Computed values

formula, system, functional, remark, result
perovskite-type CaHfO3, "epitaxial (001) film at +1% misfit strain, P21/m symmetry, a_pc ≤ b_pc, single-domain state at 0 K, strain held fixed", r2SCAN+rVV10 with PBEsol's Born charges and ε∞, not checked against measurements, average static dielectric constant 30.6; out-of-plane static dielectric constant 22.4; a-axis static dielectric constant 26.8; b-axis static dielectric constant 42.6; c-axis static dielectric constant 22.4
perovskite-type LaAlO3, "(110) film at -2% biaxial strain, space group Imma, pseudocubic axes a ≤ b, single domain at 0 K and fixed strain", r2SCAN+rVV10 with PBEsol's Born charges and ε∞, not checked against measurements, average static dielectric constant 22.9; out-of-plane static dielectric constant 24.5; a-axis static dielectric constant 23.6; b-axis static dielectric constant 23.6; c-axis static dielectric constant 21.6
zinc-doped tetragonal Hf0.5Zr0.5O2 (space group P42/nmc) with Zn on 3.12% of its cation sites and compensating vacancies on 1.56% of its O sites, "cell and ions relaxed to zero stress, single Zr16Hf15ZnO63 SQS cell", DFT-PBEsol, the same calculation in r2SCAN+rVV10 missed its lab check; functionals disagree widely, average low-frequency dielectric constant at constant strain 61.0; smallest eigenvalue of the static ε_r tensor at zero strain change 20.3; middle principal static relative permittivity at fixed strain 77.0; highest principal component of the static clamped-strain permittivity 85.8
a (110) superlattice of rutile TiO2 and ZrO2, "2 and 2 cation planes in turn, stress-free, space group P-1, the ideal rutile cell's axes a ≤ b, single domain at 0 K and fixed strain", DFT-PBEsol, the same calculation in r2SCAN+rVV10 missed its lab check; undoped rutile TiO2 comes out much too soft, average static dielectric constant 56.1; ε_⊥(ω = 0) normal to the layers 55.7; a-axis static dielectric constant 40.0; b-axis static dielectric constant 42.5; c-axis static dielectric constant 85.9
"ZrO2:Ga,V (6.25 and 6.25 cat%, respectively) in the monoclinic P21/c phase", "cell and ions relaxed to zero stress, single Zr28Ga2V2O64 SQS cell", DFT-HSE06, -, average low-frequency dielectric constant at constant strain 21.4; smallest eigenvalue of the static ε_r tensor at zero strain change 16.5; middle principal static relative permittivity at fixed strain 23.1; highest principal component of the static clamped-strain permittivity 24.7
P42/nmc HfO2 containing 12.5 cation% Ta and compensating cation vacancies on 3.12% of the cation sites, "cell and ions relaxed to zero stress, single Hf27Ta4O64 SQS cell", DFT-PBEsol, "the same calculation in r2SCAN+rVV10 missed its lab check; the tetragonal cell is distorted, and is tetragonal only on average; linear only in small fields", average low-frequency dielectric constant at constant strain 40.6; smallest eigenvalue of the static ε_r tensor at zero strain change 23.5; middle principal static relative permittivity at fixed strain 40.9; highest principal component of the static clamped-strain permittivity 57.4
ZrO2:Sm (6.25 cat%) in the monoclinic P21/c phase with compensating V_O on 1.56% of sites, "cell and ions relaxed to zero stress, single Zr30Sm2O63 SQS cell", DFT-PBEsol, -, average low-frequency dielectric constant at constant strain 20.4; smallest eigenvalue of the static ε_r tensor at zero strain change 17.3; middle principal static relative permittivity at fixed strain 21.0; highest principal component of the static clamped-strain permittivity 23.0
La/Mo co-doped tetragonal HfO2 (P42/nmc) with 6.25% La and 3.12% Mo on the cation sites, "cell and ions relaxed to zero stress, single Hf29La2MoO64 SQS cell", DFT-HSE06, "the same calculation in r2SCAN+rVV10 missed its lab check; the tetragonal cell is distorted, and is tetragonal only on average", average low-frequency dielectric constant at constant strain 34.6; smallest eigenvalue of the static ε_r tensor at zero strain change 21.6; middle principal static relative permittivity at fixed strain 34.1; highest principal component of the static clamped-strain permittivity 48.1
orthorhombic Pca2₁ ZrO2, (101) thin film under -2% biaxial strain, DFT-PBEsol, not checked against measurements, "average low-frequency dielectric constant at constant strain 25.1; clamped out-of-plane dielectric constant of the film (static) 25.7; tr(ε_∞)/3 5.53; ε_11^S (static, a = long axis) 22.0; static dielectric constant along b at fixed strain 26.0; low-frequency dielectric constant along [001], the polar axis, at constant strain 27.2"
anatase TiO2, "(101) film at -1% biaxial strain, space group C2/m, the ideal anatase cell's axes, single domain at 0 K and fixed strain", r2SCAN+rVV10 with PBEsol's Born charges and ε∞, this method missed its lab check, average static dielectric constant 45.5; out-of-plane static dielectric constant 58.7; a-axis static dielectric constant 61.0; b-axis static dielectric constant 48.6; c-axis static dielectric constant 26.9
rutile-structured TiO2 with 2 lutetium substituted for titanium and 1 missing oxygen atom per 16 formula units, "stress-free P1 phase, most stable arrangement tested, ideal rutile frame with a ≤ b, single-domain state at fixed strain and 0 K", DFT-PBEsol, "the same calculation in r2SCAN+rVV10 missed its lab check; the rutile cell can't hold a distortion that may lower it; the cell is polar, so this may be a frozen ferroelectric's response; undoped rutile TiO2 comes out much too soft", average static dielectric constant 110; a-axis static dielectric constant 67.5; b-axis static dielectric constant 69.3; c-axis static dielectric constant 194
HfO2:Al (6.25 cat%) in the monoclinic P21/c phase with compensating V_O on 1.56% of sites, "polar-phase (001) in-plane lattice, ε_∥ = -2%, this phase in its lowest-energy epitaxial orientation, single quasirandom Hf30Al2O63 supercell", DFT (LDA), not checked against measurements, "average low-frequency dielectric constant at constant strain 17.0; static permittivity normal to the film at fixed strain, with its long axis along the film's normal and its twofold axis in the film's plane 14.9; tr(ε_∞)/3 4.92; smallest eigenvalue of the static ε_r tensor at zero strain change 14.2; middle principal static relative permittivity at fixed strain 17.8; highest principal component of the static clamped-strain permittivity 19.1"